PdGe2 (space group Fm-3m, cubic)
functional: DFT-r2SCAN
real part of the dielectric constant at a wavelength of 633 nm: -2.4
absorptive part ε2 of the complex permittivity for 633 nm light: 22

Ba3Cu2 (space group P-3m1, trigonal)
functional: DFT-r2SCAN
absorptive part of the interband relative permittivity at 0.5 eV: 48
absorptive part of the interband relative permittivity at 0.75 eV: 33
absorptive part of the interband relative permittivity at 1 eV: 24
absorptive part of the interband relative permittivity at 1.25 eV: 17
absorptive part of the interband relative permittivity at 1.5 eV: 11
absorptive part of the interband relative permittivity at 2 eV: 5.1